transition-state theory on optB88-vdW//r2SCAN+rVV10 (no better than guessing on published processes) predicts that the initial uptake of tricarbonyl(2,3-dimethylbutadiene)ruthenium after the inhibitor acetylacetone (enol) (100 Pa; a full layer wherever it stays) on pristine Ru(0001) compared with an amorphous Si3N4 surface carrying 4.3 NH2 and 4.3 NH groups per nm² (gas-phase precursor at a pressure of 10 Pa) (remark: r2SCAN+rVV10 missed its lab check on sticking probabilities; first steps on ideal surfaces, not a film's selectivity; one patch of a glass that a learned potential made; the slab has a lower form; this approach missed its lab check on selectivity; uptake on Ru(0001) may be too high) has a log10 of the uptake rate ratio of Ru(0001) to Si3N4 at 150 °C of -2.8, a log10 of the uptake rate ratio of Ru(0001) to Si3N4 at 250 °C of -2.7 and a log10 of the uptake rate ratio of Ru(0001) to Si3N4 at 350 °C of -2.6.